Calculated properties

[BLYP] Sn2V [Fddd]: electronic DOS in a window of about ±0.4 eV centered on the Fermi energy = 0.715 states/eV per atom
[r²SCAN] YLuBi2 [P4/mmm]: stiffness matrix element C33 = 141.3 GPa, stiffness matrix element C44 = 26.62 GPa, ν_H = 0.239, longitudinal wave velocity of the polycrystalline aggregate = 3.448 km/s, polycrystalline transverse sound velocity = 2.019 km/s, Debye temperature from elastic constants = 212.9 K
[SOGGA] Fe3CoMn2 [Cmmm]: net spin moment = 0.14 μ_B/atom
[GGA-PBEsol] V2NbMoC3 [R3m]: formation energy per atom = -0.42 eV per atom
[GGA-PBEsol] Na2AgCl [Cmcm]: incompressibility = 21 GPa
[HSE06] Pt4Y3As4 [Immm] (remark: doubtful: it includes the strain energy of another functional's geometry): formation energy per atom = -1.19 eV per atom
[GGA-PBEsol] CeRbS2 [R-3m], +2.25% shear strain between [11-20] and [0001]: maximum local spin moment = 0.914 Bohr magnetons, strain-induced change in total energy = 1.111 meV atom⁻¹, shear stress τ = 0.560 GPa
[r²SCAN] Ru2SrO6 [P-31m], -0.75% biaxial strain in the (11-20) plane: strain along the (11-20) plane normal = 0.700 %
[PET-MAD-S 1.6 (machine-learned potential)] SrGeBr6 [Fm-3m]: formation energy per atom = -1.14 eV per atom
[GGA-PBEsol] CsMgF3 [Pm-3m], started as P4/mbm: V/N = 14.6 Å³ per atom
[GGA-PBEsol] Cu3NiTi8 [P4/mmm]: electronic DOS in a window of about ±0.4 eV centered on the Fermi energy = 0.757 states/eV per atom
[MACE-MPA-0 (machine-learned potential)] RhMnZr2 [Cmmm]: lowest Γ-point phonon frequency excluding acoustic modes (imaginary reported as negative) = 91.76 cm^-1
[r2SCAN+D3(BJ)] VHf2S2Se4 [Cm], +2% biaxial strain in the (001) plane: V/N = 23.2 Å³ per atom
[HLE16] Ti2SnHfS8 [P3m1] (remark: doubtful): electron effective mass = 1.39 mₑ
[HSE06] ordered Hf0.2Zr0.8N [I4/mmm]: electronic DOS in a window of about ±0.2 eV centered on the Fermi energy = 0.270 states/eV per atom
[PET-MAD-S 1.6 (machine-learned potential)] Rb3KCa2Pb2 [Pm], +0.5% biaxial strain in the (100) plane: V/N = 52.6 Å³ per atom
[GGA-PBEsol] Ni12AlAgCu2 [P-1]: net spin moment = 0.30 μ_B/atom
[v2-sregTM] Hg3SnS4 [P-43m], -1% biaxial strain in the (001) plane (remark: doubtful): hole effective mass m_h* harmonically averaged over directions = 1.004 mₑ
[GGA-PBEsol] Mg2CaBN3 [I4/mmm]: hole effective mass m_h* harmonically averaged over directions = 0.881 mₑ, Voigt–Reuss–Hill shear modulus = 40.78 GPa, E_Hill = 108.1 GPa, stiffness matrix element C11 = 162.0 GPa, stiffness matrix element C12 = 91.73 GPa
[PET-OMAD-S (machine-learned potential)] In3PdRh2Y3 [P-62m]: incompressibility = 99 GPa
[HSE06] Pd8Mn [I4/mmm], spins alternating (001) planes: V/N = 15.0 Å³ per atom
[PET-MAD-S 1.6 (machine-learned potential)] ScHgCsF6 [P312]: V/N = 21.0 Å³ per atom
[evGW0@r2SCAN] GaSeBr7 [Pc], +2% uniaxial strain along [100]: computed band gap E_g = 4.28 eV
[MACE-MPA-0 (machine-learned potential)] Mo4Cu3Ni3 [P3m1] (remark: without LO-TO splitting): highest Γ-point phonon frequency = 218 cm^-1